First-principles data

When LaAlO3 (space group Imma) (-1% uniaxial strain along [001]) is calculated with PBEsol (remark: doubtful), the directionally averaged hole effective mass (harmonic mean) is 1.721 m₀. We ran PBE on Zn4Sn2SiGeN8 (space group P1, no. 1) (-1% biaxial strain parallel to (001)) and found that its directionally averaged hole effective mass (harmonic mean) is 0.444 m₀, its E(ε) − E(0) is 2.454 meV per atom and its average in-plane normal stress (+ tensile, − compressive) is -3.034 GPa. When HgZnS2 (space group P63mc) is calculated with GLLB-SC, the directionally averaged hole effective mass (harmonic mean) is 0.313 m₀. We ran PBEsol on LN-type zinc tin trioxide and found that its directionally averaged hole effective mass (harmonic mean) is 2.201 m₀. When In2AlP2As (space group P3m1, no. 156) (at the lattice parameters of Ga2AlP2As) is calculated with PBE, the directionally averaged hole effective mass (harmonic mean) is 0.223 m₀, the GH is 30.05 GPa, the polycrystalline Young's modulus (Hill) is 82.98 GPa, the stiffness matrix element C11 is 163.4 GPa and the stiffness matrix element C12 is 95.02 GPa. We ran PBE on chalcopyrite copper aluminum sulfide (uniaxial [100] strain of +4.5%) and found that its directionally averaged hole effective mass (harmonic mean) is 0.741 m₀, its E(ε) − E(0) is 7.131 meV per atom and its axial stress under uniaxial loading (tensile positive) is 2.823 GPa. Experiment gives unstrained CuAlS2 (I-42d) a hole mass of 1.1 m_e (single crystal, heavy holes, topmost valence band V1, from exciton translation mass 1.0-1.3, exciton reflectivity analysis). When Zn6S2Se3Te (space group P3m1) is calculated with LDA, the directionally averaged hole effective mass (harmonic mean) is 0.259 m₀, the GH is 30.87 GPa, the polycrystalline Young's modulus (Hill) is 80.93 GPa, the stiffness matrix element C11 is 114.7 GPa and the stiffness matrix element C12 is 53.01 GPa. When SnHfO4 (space group P-421m, no. 113) (uniaxial [110] strain of -1.5%) is calculated with r2SCAN+rVV10, the directionally averaged hole effective mass (harmonic mean) is 1.685 m₀. We ran PBEsol on Sr2OS (space group R-3m, no. 166) and found that its directionally averaged hole effective mass (harmonic mean) is 0.603 m₀. When Mg4ZrN4 (space group P-43m, no. 215) (+1% biaxial strain parallel to (001)) is calculated with TPSS, the directionally averaged hole effective mass (harmonic mean) is 1.232 m₀. We ran LDA on Zn2STe (space group P3m1) (+2.25% shear strain between [1-100] and [11-20]) and found that its directionally averaged hole effective mass (harmonic mean) is 0.220 m₀, its E(ε) − E(0) is 0.940 meV per atom and its shear stress τ is 0.574 GPa. When potassium tantalum oxide (space group Pm-3m, no. 221) is calculated with PBEsol (remark: doubtful), the directionally averaged hole effective mass (harmonic mean) is 1.452 m₀. We ran r2SCAN+D3(BJ)-ATM on Cd2Zn4S3Te3 (space group Cm, no. 8) (+3% biaxial strain parallel to (001)) and found that its directionally averaged hole effective mass (harmonic mean) is 0.300 m₀. We ran PBE+D3(BJ) on Zn3InGaO6 (space group R3m) and found that its directionally averaged hole effective mass (harmonic mean) is 0.896 m₀. We ran mBJ on AgLi6BiO6 (space group R-3m, no. 166) and found that its directionally averaged hole effective mass (harmonic mean) is 1.259 m₀. When AlB3N4 (space group Imm2) (at 4.5 GPa) is calculated with r2SCAN+D3(BJ) (remark: doubtful), the directionally averaged hole effective mass (harmonic mean) is 1.140 m₀. We ran WC on ordered Sc0.5In0.5N (space group C2/m, no. 12) and found that its directionally averaged hole effective mass (harmonic mean) is 0.535 m₀. We ran SCAN on monoclinic ZrO2 (space group P21/c) (remark: doubtful) and found that its directionally averaged hole effective mass (harmonic mean) is 2.633 m₀. When LaLuSi2O7 (space group C2) is calculated with revPBE (remark: doubtful), the directionally averaged hole effective mass (harmonic mean) is 1.983 m₀. When Ba2TiSi2O8 (space group P4bm) (+1.5% biaxial strain in the (001) plane) is calculated with r²SCAN (remark: doubtful), the directionally averaged hole effective mass (harmonic mean) is 2.613 m₀. When SrLa2TiO6 (space group R32, no. 155) is calculated with PBEsol (remark: doubtful), the directionally averaged hole effective mass (harmonic mean) is 3.755 m₀. We ran PBEsol on Pb2Se2VO8Cl (space group P21, no. 4) (at 4 GPa) (remark: doubtful) and found that its directionally averaged hole effective mass (harmonic mean) is 6.637 m₀. When LuYO3 (space group P3m1, no. 156) is calculated with PBE, the directionally averaged hole effective mass (harmonic mean) is 0.838 m₀. We ran PBE on SnWO5 (space group I4mm, no. 107) (at 12 GPa) (remark: doubtful) and found that its directionally averaged hole effective mass (harmonic mean) is 1.548 m₀. We ran mBJ on MgCdGeSiO6 (space group R3, no. 146) (-3% biaxial strain parallel to (0001)) (remark: doubtful) and found that its directionally averaged hole effective mass (harmonic mean) is 1.978 m₀. We ran PBEsol on BaCaTi2O6 (space group Imm2) (+2% biaxial strain in the (100) plane) and found that its directionally averaged hole effective mass (harmonic mean) is 1.380 m₀, its E(ε) − E(0) is 7.928 meV per atom and its average in-plane normal stress (+ tensile, − compressive) is 5.234 GPa. We ran GLLB-SC on cristobalite-type germanium oxide (space group P41212, no. 92) and found that its directionally averaged hole effective mass (harmonic mean) is 3.208 m₀. We ran PBE on TaVO5 (space group Pm, no. 6) (at 9 GPa) and found that its directionally averaged hole effective mass (harmonic mean) is 1.752 m₀. We ran PBE on SnGe2O6 (space group C2, no. 5) (-2% biaxial strain parallel to (010)) (remark: doubtful) and found that its directionally averaged hole effective mass (harmonic mean) is 4.400 m₀. We ran PBE on GeSi2 (space group Cm, no. 8) (at 4 GPa) and found that its directionally averaged hole effective mass (harmonic mean) is 0.207 m₀. When Mg6S3SeTe2 (space group P3m1, no. 156) is calculated with PW91, the directionally averaged hole effective mass (harmonic mean) is 0.523 m₀. We ran rSCAN on GaAlO3 (space group R3m, no. 160) and found that its directionally averaged hole effective mass (harmonic mean) is 0.876 m₀.